Calculated properties

Formula & System & Functional & Remark & Result \\
\hline
amorphous WO3 with 4.1 OH per nm² (a model of tungsten's native oxide) & reaction MoCl5 → MoCl4* + Cl* at a full inhibitor layer of bis(dimethylamino)dimethylsilane (bound by SiMe2(NMe2)2 + 2 H* → SiC4H13N* + C2H7N; 2.0 per nm²), less one molecule per cell,, 1.46 nm² cell & r2SCAN+rVV10 & not checked against measurements; an unconfirmed saddle; one patch of a glass that a learned potential made & ΔE‡ relative to the separated reactants -0.90 eV; activation barrier relative to the adsorbed state 0.96 eV; inhibitor-induced shift in transition-state energy (inhibited minus uninhibited surface, each at its best site) -0.17 eV \\
a-SiO₂ with a surface OH coverage of 4.1 per nm² & reaction Mo(C6H6)2 → Mo(C6H6)* + C6H6, simulation cell cross-section 1.45 nm² & rev-vdW-DF2//r2SCAN+rVV10 & r2SCAN+rVV10 missed its lab check on barriers; a lower path may exist; a structure isn't fully relaxed; one patch of a glass that a learned potential made; the products lie above the transition state; the slab has a lower form & ΔE‡ relative to the separated reactants 0.72 eV \\
pristine Pt(111) & reaction Hf(MeCp)2Me2 → C14H19Hf* + H* (by C-H scission; Hf(MeCp)2Me2 = dimethylbis(methylcyclopentadienyl)hafnium), simulation cell cross-section 1.07 nm² & rev-vdW-DF2//r2SCAN+rVV10 & r2SCAN+rVV10 missed its lab check on barriers; a lower path may exist; its electronic state is in doubt & ΔE‡ relative to the separated reactants -1.36 eV \\
pristine Mo(110) & reaction Hf(NMe2)4 → Hf(NMe2)3* + NMe2* (Hf(NMe2)4 = tetrakis(dimethylamido)hafnium) at a full inhibitor layer of pyridine (bound by pyridine → C5H4N* + ½ H2; 4.6 per nm²), less one molecule per cell,, simulation cell cross-section 1.54 nm² & rev-vdW-DF2//r2SCAN+rVV10 & not checked against measurements & ΔE‡ relative to the separated reactants 1.51 eV; activation barrier relative to the adsorbed state 2.05 eV; inhibitor-induced shift in transition-state energy (inhibited minus uninhibited surface, each at its best site) 4.25 eV; reaction energy before product desorption, relative to the separated reactants -0.04 eV \\
organosilicate glass (SiCOH) with two methyl groups to three Si (modelled as Si27C18O45H54) & reaction Si-O + H2O → Si-OH + H-O of one molecule with one Si-O bond, at one 1.61 Å bond picked as typical, with the attacked Si bonded to 4 O, and the leaving O to 2 Si at an angle of 145° to the bond & r2SCAN on r2SCAN+rVV10 geometries & barely checked against measurements; the glass is a bond-switching model; probably about 0.2 eV too low, to judge by coupled cluster on molecules & transition state energy E_TS (referenced to the free gas and pristine glass) 1.50 eV; transition-state energy above the molecule's lowest state beside the bond 1.84 eV \\
pristine Ru(0001) & reaction Hf(NMe2)4 → C8H23HfN4* + H* (by C-H scission; Hf(NMe2)4 = tetrakis(dimethylamido)hafnium) at a full inhibitor layer of methanesulfonic acid (bound by MeSO3H → CH3SO3* + ½ H2; 5.7 per nm²), simulation cell cross-section 1.57 nm² & optB88-vdW//r2SCAN+rVV10 & not checked against measurements; an inhibitor lifts off the surface, over an unknown barrier; includes a rearrangement of the surface; the inhibitors move aside, over an unknown barrier & ΔE‡ relative to the separated reactants -0.17 eV; activation barrier relative to the adsorbed state 0.68 eV; inhibitor-induced shift in transition-state energy (inhibited minus uninhibited surface, each at its best site) 2.55 eV \\
amorphous Si₃N₄ surface with 4.3 NH₂ nm⁻² and 4.3 NH nm⁻² & reaction [C7H5O2]* + HfCl4 → Cl* + [C7H5O2]HfCl3 at a full inhibitor layer of benzoic acid (bound by PhCOOH + NH2* → C7H5O2* + NH3; 4.3 per nm²), simulation cell cross-section 1.16 nm² & ωB97M-V//r2SCAN+rVV10 & not checked against measurements; a higher saddle may lie on the way; its edge-sharing tetrahedra may be unusually reactive; one patch of a glass that a learned potential made; the slab has a lower form & ΔE‡ relative to the separated reactants 2.04 eV; activation barrier relative to the adsorbed state 2.52 eV \\
a-TiO₂ with a surface OH coverage of 4.1 per nm² & reaction O-[C6H11]* + MoO2Cl2 → O-MoOCl2(O[C6H11])* at a full inhibitor layer of 3-hexyne (bound by hexyne + H* → C6H11*; 2.7 per nm²), less one molecule per cell,, simulation cell cross-section 1.46 nm² & optB88-vdW//r2SCAN+rVV10 & not checked against measurements; one patch of a glass that a learned potential made & ΔE‡ relative to the separated reactants 0.62 eV; activation barrier relative to the adsorbed state 1.61 eV; reaction energy before product desorption, relative to the separated reactants -1.15 eV \\
a-Al₂O₃ with a surface OH coverage of 7.2 per nm² & reaction [C6H6N]* + GaMe3 → Me* + [C6H6N]GaMe2 (GaMe3 = trimethylgallium) at a full inhibitor layer of aniline (bound by aniline + OH* → C6H6N* + H2O; 4.5 per nm²), simulation cell cross-section 1.11 nm² & HSE06-D3(BJ)//r2SCAN+rVV10 & not checked against measurements; from a constrained structure, not a true saddle; one patch of a glass that a learned potential made; the slab has a lower form & ΔE‡ relative to the separated reactants 2.22 eV; activation barrier relative to the adsorbed state 2.66 eV \\
OSG (SiCOH) with a Si-CH₂-Si to Si-O-Si ratio of 1:3 (Si₃₂C₁₆O₄₈H₃₂ cell) & reaction Si-C + H2O → Si-OH + H-C of one molecule with one Si-C bond, single site chosen for a low-energy transition state: bond length 1.84 Å, Si under attack with 2 O and 2 C neighbors, departing C with 2 H and 2 Si neighbors and angles to the bond of 105°, 113° and 122° & PBE0-D3(BJ) on r2SCAN+rVV10 geometries & barely checked against measurements; the glass is a bond-switching model; probably about 0.2 eV too low, to judge by coupled cluster on molecules & transition state energy E_TS (referenced to the free gas and pristine glass) 1.75 eV; transition-state energy above the molecule's lowest state beside the bond 2.14 eV \\
hydroxylated wurtzite ZnO(0001), with 5.6 bridging OH per nm² & reaction O-H* + WF6 → O-WF5* + HF (first ligand exchange), 1.08 nm² cell & ωB97M-V//r2SCAN+rVV10 & r2SCAN+rVV10 missed its lab check on barriers; a higher saddle may lie on the way; the polar slab has an unscreened field & ΔE_TS with reactants at infinite separation as reference -1.22 eV; E_a,rev (from adsorbed products) 1.25 eV \\
clean (100) surface of TiN & reaction Ru(dmbd)(CO)3 → Ru(CO)3* + dmbd* (Ru(dmbd)(CO)3 = tricarbonyl(2,3-dimethylbutadiene)ruthenium) at a full inhibitor layer of acetylacetone (enol) (bound by Hacac → C5H7O2* + ½ H2; 3.4 per nm²), less one molecule per cell,, simulation cell cross-section 1.78 nm² & rev-vdW-DF2//r2SCAN+rVV10 & not checked against measurements; from a constrained structure, not a true saddle & ΔE‡ relative to the separated reactants 2.61 eV; inhibitor-induced shift in transition-state energy (inhibited minus uninhibited surface, each at its best site) 3.11 eV \\
pristine W(110) & reaction Mo(C6H6)2 → C12H11Mo* + H* (by C-H scission) at a full inhibitor layer of aniline (bound by aniline → C6H6N* + ½ H2; 2.0 per nm²), simulation cell cross-section 1.48 nm² & optB88-vdW//r2SCAN+rVV10 & not checked against measurements; a spectator ligand has slipped on or left its metal; a structure isn't fully relaxed; an unconfirmed saddle; other bonds change too & ΔE‡ relative to the separated reactants 0.62 eV; inhibitor-induced shift in transition-state energy (inhibited minus uninhibited surface, each at its best site) 3.48 eV \\
hydrogenated amorphous silicon carbonitride (SiCN:H) with 39% H (modelled as Si36N22C28H54) & reaction Si-CH3 + NH3 → Si-NH2 + CH4 of one molecule with one Si-CH3 bond, at one 1.86 Å bond picked for a low transition state, with the attacked Si bonded to 2 N and 2 C, and the leaving C to 3 H and 1 Si at angles of 110°, 111° and 112° to the bond & r2SCAN on r2SCAN+rVV10 geometries & barely checked against measurements; the glass is a bond-switching model; probably about 0.2 eV too low, to judge by coupled cluster on molecules & transition state energy E_TS (referenced to the free gas and pristine glass) 1.92 eV; transition-state energy above the molecule's lowest state beside the bond 2.09 eV \\
pristine Cu(111) & reaction [C4H9S]* + Ru(tmm)(CO)3 → [C4H9S]Ru(tmm)(CO)2* + CO (Ru(tmm)(CO)3 = tricarbonyl(trimethylenemethane)ruthenium) at a full inhibitor layer of butanethiol (bound by BuSH → C4H9S* + ½ H2; 6.1 per nm²), simulation cell cross-section 1.48 nm² & r2SCAN+rVV10 & not checked against measurements; from a constrained structure, not a true saddle & ΔE‡ relative to the separated reactants 7.28 eV; activation barrier relative to the adsorbed state 7.59 eV \\
hydrogenated amorphous silicon carbide (SiC:H) with 42% H (modelled as Si40C44H60) & reaction Si-C + H2 → Si-H + H-C of one molecule with one Si-C bond, at one 1.97 Å bond picked for a low transition state, with the attacked Si bonded to 3 C and 1 Si, and the leaving C to 2 H and 2 Si at angles of 103°, 110° and 130° to the bond & r2SCAN on r2SCAN+rVV10 geometries & barely checked against measurements; the glass is a bond-switching model; other bonds change too; probably about 0.2 eV too low, to judge by coupled cluster on molecules & transition state energy E_TS (referenced to the free gas and pristine glass) 1.99 eV; transition-state energy above the molecule's lowest state beside the bond 1.16 eV \\
hydrogenated amorphous silicon carbonitride (SiCN:H) with 21% H (modelled as Si46N32C26H28) & reaction Si-N + HF → Si-F + H-N of one molecule with one Si-N bond, mean over 2 typical bonds & r2SCAN on r2SCAN+rVV10 geometries & barely checked against measurements; the glass is a bond-switching model; this glass's gap and easiest reactions may be those of defects; probably about 0.2 eV too low, to judge by coupled cluster on molecules; many such bonds gave no path; at some sites the attacked bond doesn't fully break; at some sites a higher saddle may lie on the way & transition state energy E_TS (referenced to the free gas and pristine glass) 1.10 eV; transition-state energy above the molecule's lowest state beside the bond 1.50 eV \\
a-SiOₓ (x = 1.75, Si₄₀O₇₀ model) & reaction Si-O + H2O → Si-OH + H-O of one molecule with one Si-O bond, for one representative 1.62 Å Si–O bond, attacked Si coordinated by 4 O, leaving O by 2 Si, Si–O–Si angle 127° & r2SCAN on r2SCAN+rVV10 geometries & barely checked against measurements; the glass is a bond-switching model; probably about 0.2 eV too low, to judge by coupled cluster on molecules & transition state energy E_TS (referenced to the free gas and pristine glass) 1.44 eV; transition-state energy above the molecule's lowest state beside the bond 1.70 eV \\
H-passivated Si(100)-2×1 with each dimer atom bonded to one H & reaction Si-H* + MoOCl4 → Si-Cl* + MoHOCl3, simulation cell cross-section 1.18 nm² & r2SCAN+rVV10 & this method missed its lab check on barriers & ΔE‡ relative to the separated reactants 0.11 eV \\
amorphous SiBCN with 8% H (modelled as Si28B24N54C8H10) & reaction B-N + NH3 → B-NH2 + H-N of one molecule with one B-N bond, at one 1.58 Å bond picked as typical, with the attacked B bonded to 3 N, and the leaving N to 3 B and 1 Si at angles of 103°, 106° and 136° to the bond & rev-vdW-DF2 on r2SCAN+rVV10 geometries & barely checked against measurements; the glass is a bond-switching model; this glass's gap and easiest reactions may be those of defects; probably about 0.2 eV too low, to judge by coupled cluster on molecules & transition state energy E_TS (referenced to the free gas and pristine glass) 2.04 eV \\
a-HfO₂ with a surface OH coverage of 6.7 per nm² & reaction [C2H5O]* + Hf(NMe2)4 → NMe2* + [C2H5O]Hf(NMe2)3 (Hf(NMe2)4 = tetrakis(dimethylamido)hafnium) at a full inhibitor layer of ethanol (bound by EtOH + OH* → C2H5O* + H2O; 5.9 per nm²), simulation cell cross-section 1.19 nm² & ωB97M-V//r2SCAN+rVV10 & not checked against measurements; from a constrained structure, not a true saddle; one patch of a glass that a learned potential made & ΔE‡ relative to the separated reactants 1.32 eV; activation barrier relative to the adsorbed state 2.29 eV \\
a-GeS₂ & reaction Ge-S + H2O → Ge-OH + H-S of one molecule with one Ge-S bond, for one representative 2.22 Å Ge–S bond, attacked Ge coordinated by 4 S, leaving S by 2 Ge, Ge–S–Ge angle 100° & rev-vdW-DF2 on r2SCAN+rVV10 geometries & barely checked against measurements; a learned potential made the glass; probably about 0.2 eV too low, to judge by coupled cluster on molecules; a higher saddle may lie on the way & transition state energy E_TS (referenced to the free gas and pristine glass) 0.72 eV; transition-state energy above the molecule's lowest state beside the bond 0.92 eV \\
a-Al₂SiO₅ & reaction Si-O + HF → Si-F + H-O of one molecule with one Si-O bond, min. found across such bonds & PBE0-D3(BJ) on r2SCAN+rVV10 geometries & barely checked against measurements; a learned potential made the glass; probably about 0.2 eV too low, to judge by coupled cluster on molecules; the search is unsure in glasses with a metal; the molecule may have easier ways to react; the attacked bond doesn't fully break & transition state energy E_TS (referenced to the free gas and pristine glass) -0.08 eV \\